First-principles data

At the LAK with a full core hole on r²SCAN geometries level, an O atom (neighbours Zn at 1.92 Å (which has 4 O), Zn at 1.97 Å (4 O), Ga at 1.99 Å (5 O), Zn at 2.08 Å (4 O)) in amorphous Ga-Zn oxide (Ga:Zn = 1:5) (defect-free, quenched sample 1, 1 eV broadening, energy scale calibrated to ZnO's measured peak) (remark: such values missed their lab check; a learned potential made the glass) shows an O K-edge absorption onset at a cross section of 0.25 Mb of 532.17 eV, an O K-edge XAS centroid (528–548 eV) of 538.76 eV, a photon energy of the 1st of 3 absorption maxima at the oxygen K edge of 533.9 eV, an energy of the 2nd of 3 maxima in the oxygen K-edge X-ray absorption spectrum of 535.9 eV and an E_peak (O K-edge absorption, peak 3 of 3) of 540.5 eV.
According to rev-vdW-DF2, the band of the antisymmetric deformation of CH3 bonded to Al (8 modes per cell) at the reacting site after the step O-SiMe3* + Al2Me6 → O-Al2Me5* + SiMe4 (earlier: SiMe3(NMe2) binds at O-H and loses NMe2 as HNMe2) on OH-terminated α-cristobalite SiO2(101) with 4.9 single Si-OH groups per nm² (1.6 nm² surface cell) (remark: such values missed their lab check in r2SCAN+rVV10; the product may have lower forms) has a harmonic vibrational frequency (intensity-weighted average) of 1416 cm⁻¹.
At the DD-PBE0 on HSE06 geometries level, N on O's site next to Sr on Hf's site in monoclinic HfO2 (P21/c) (charge +2, spin 1/2, on the O site with 3 Hf at a mean 2.08 Å, about C1 symmetry, nucleus: Hf with 7 O at 2.02 to 2.24 Å and 1 N at 2.56 Å, 2.56 Å from the atom with the most spin) shows a ∫(ρ↑ − ρ↓) dV over the atom's Voronoi cell of 0.002 electrons.
At the ωB97X-D3(BJ) level, the isolated-molecule transition state of the protolysis WOF4 + HN(CH3)2 → WO(N(CH3)2)F3 + HF (reaction path with spin multiplicity 1) shows an imaginary-mode wavenumber (magnitude) of 62 cm⁻¹ and an overall charge on the first reactant's atoms by Hirshfeld (stockholder) partitioning of -0.16 e.
According to optB88-vdW on rev-vdW-DF2 geometries, an ordered monolayer of the phosphonic acid C18H39O3P (R-PO(OH)2 → RPO3* + H2, R = octadecyl) on bare Rh(111) (remark: this kind of calculation missed its lab check) has an optimal packing density among 3.22, 4.02 and 4.6 (lowest energy per molecule) of 4.02 molecules/nm².
At the RPBE level, Zn at the coincidence interface of Mo(110) with N-terminated TiN(111) (one solute atom per 0.98 nm², matched at 14:13 surface cells, rotated by 0.8°, TiN strained by 0.2% and -2.7%) (remark: not checked against measurements; an idealized interface, with no sites tried inside the TiN) shows an impurity segregation energy from substitutional solution in bulk molybdenum, energetically most favourable site (negative if bound) of -0.25 eV.
According to r²SCAN, Mn on B's site at the P core of the 30° Shockley partial in BP (F-43m) (Burgers vector 1/6⟨112⟩, line along ⟨110⟩, glide plane (111), core structure: glide set, with its core atoms paired along the line, one defect per 12.8 Å of line) has a d_NN(Mn) at the dislocation core, q = 0 of 2.24 Å, a Loewdin partial charge of the manganese atom at the dislocation core, for overall defect charge 0 of 0.88 e, a Hirshfeld moment on the Mn atom at the dislocation core (q = 0) of 3.36 Bohr magnetons, a distance from the dislocation core center to the most stable site, q = 0 of 2.5 Å and a Voronoi excess volume, before segregation, of its most favourable core site at charge 0 of 5.9 %.
According to rev-vdW-DF2, an ordered monolayer of the thiol C18H38S (R-SH → RS* + H*, R = octadecyl, H* on a surface anion) on unmodified MgO (100) surface (grafting density 4.55 molecules/nm², 2 per simulation cell) (remark: this kind of calculation missed its lab check; such changes were mostly too negative; protons moved, so the layer isn't quite the equation's product) has a coating-induced work function change Δφ from the vacuum level shift under flat-band conditions of 0.62 eV.